According to r2SCAN, B_C at the Si core of the 90° Shockley partial dislocation in SiC (F-43m) (Burgers vector 1/6⟨112⟩, line along ⟨110⟩, glide plane (111), core structure: glide set, with the double-period reconstruction, one defect per 12.3 Å of line) has a d_min(B–X) in bulk, X = any neighboring atom, charge state -1 of 1.91 Å and a Löwdin charge of B in the bulk, charge state -1 of -1.14 e.